According to r²SCAN, potassium replacing boron (K<sub>B</sub>) in c-boron nitride (remark: this charge state isn't settled) has a distance from the K atom to its nearest neighbour, N (charge 0) of 1.81 Å and a displacement of the K atom from the lattice site (charge 0) of 0.51 Å. At the HSE06 level, potassium replacing gallium (K<sub>Ga</sub>) in ordered Ga<sub>0.125</sub>Al<sub>0.875</sub>N [Cm] (ordered alloy) shows a distance from the K atom to its nearest neighbour, N (charge +2) of 2.33 Å, a displacement of the K atom from the lattice site (charge +2) of 0.02 Å, a distance from the K atom to its nearest neighbour, N (charge +1) of 2.31 Å, a displacement of the K atom from the lattice site (charge +1) of 0.10 Å, a distance from the K atom to its nearest neighbour, N (charge 0) of 2.30 Å and a displacement of the K atom from the lattice site (charge 0) of 0.17 Å.